Computed values

Formula & Space group & System & Theory & Remark & Substitutional energy [eV] \\
\hline
rhombohedral Ti2ZrMoC4 & R3m, #160 & Lu_Zr, sublattice concentration 1/4 & DFT (PBEsol) & - & 0.86 \\
tetragonal TiS2 & I4_1/amd, #141 & Pd_Ti, sublattice concentration 1/8 & DFT (PBEsol) & - & 3.75 \\
rhombohedral InGa3PAs3 & R3m, #160 & Pb_In, sublattice concentration 1/4 & r2SCAN meta-GGA & doubtful & 1.65 \\
tetragonal LaNiO2 & P4/mmm, #123 & Cl_O, sublattice concentration 1/16 & DFT (PBEsol) & - & 3.34 \\
SrAgSi & I-4m2 & Zn substituting for Ag, 1 in 10 & HSE06 hybrid DFT & - & -0.26 \\
2H-TaS2 & - & As_Ta, sublattice concentration 1/8 & rVV10 & - & 4.09 \\
paramontroseite VO2 & Pnma & Ca substituting for V, 1 in 8 & DFT (PBEsol) & - & -0.69 \\
powellite (CaMoO4) & - & W_Mo, sublattice concentration 1/8 & DFT (PBEsol) & - & -0.65 \\
cubic Ag3Te & Pm-3m, #221 & Pb_Ag, sublattice concentration 1/24 & PET-OMat-S (machine-learned potential) & - & 0.25 \\
BaCa2MgSe4 & Cmcm & As substituting for Se (next to 4 Ca), 1 in 16 & PET-OMat-S (machine-learned potential) & - & 2.67 \\
Ti3SiC & Cmcm & Mo substituting for Ti (14-fold site), 1 in 18 & DFT (PBEsol) & - & 0.51 \\
orthorhombic MgInVO4 & Imma, #74 & Pb_In, sublattice concentration 1/4 & r2SCAN meta-GGA & doubtful: the cell's symmetry or starting geometry may have kept it from a lower structure & 2.60 \\
cubic V6MnIn & Pm-3, #200 & Zn_Mn, sublattice concentration 1/4 & r²SCAN+rVV10 & - & -0.11 \\
KScIn2Br6 & R3 & Pb substituting for In (site 2 of 2), 1 in 6 & DFT-LDA & doubtful: it includes the strain energy of another functional's geometry & 1.15 \\
InS & - & Ga_In in a sheet, sublattice concentration 1/18 & PBEsol+D3(BJ) & doubtful: it includes the strain energy of another functional's geometry & -0.22 \\
hexagonal SrAuP & P6_3/mmc, #194 & Ni_Au, sublattice concentration 1/8 & DFT (PBEsol) & - & 0.11 \\
tetragonal ZrIn2Al & I4/mmm, #139 & Ga_Al, sublattice concentration 1/9 & r2SCAN meta-GGA & - & -0.21 \\
orthorhombic Sr3Sn5 & Cmcm, #63 & In_Sn (11-fold site), sublattice concentration 1/20 & DFT (PBEsol) & - & 0.27 \\
In3Ga3As2Sb4 & P3m1 & Al substituting for In (site 1 of 3), 1 in 9 & MS1 & doubtful: it includes the strain energy of another functional's geometry & -0.42 \\
WPd9Zn2 & P4/mmm & In substituting for Pd (site 2 of 4), 1 in 36 & DFT (PBEsol) & doubtful & -1.32 \\
1T-HfTe2 & P-3m1 & Sr substituting for Hf, 1 in 9 & r2SCAN meta-GGA & doubtful: it includes the strain energy of another functional's geometry & 0.48 \\
Heusler-type Mn3Si & - & Li_Si, sublattice concentration 1/8 & PET-OMat-S (machine-learned potential) & - & 2.65 \\
monoclinic NbTi5C6 & P2/m, #10 & O_C (site 2 of 4), sublattice concentration 1/24 & WC & doubtful: it includes the strain energy of another functional's geometry & -4.21 \\
cubic EuFe4Sb12 & Im-3, #204 & Mn_Fe, sublattice concentration 1/8 & PET-OMat-S (machine-learned potential) & not the ground state & 0.16 \\